crystal & symmetry & system & functional & conduction band minimum below the vacuum level [eV] \\
\hline
orthorhombic bismuth thiophosphate (BiPS$_{4}$) & Ibca & (112) face, S-terminated, with S, a half layer of S and 2 S beneath, from the bulk band edges & r2SCAN+rVV10 & 4.7 \\
rhombohedral CdGa$_{4}$Sb$_{4}$S & R3m & (01$\bar{1}$20) face, CdS-terminated, with Ga$_{4}$Sb$_{4}$ beneath, from the bulk band edges & hybrid DFT (HSE06) & 4.0 \\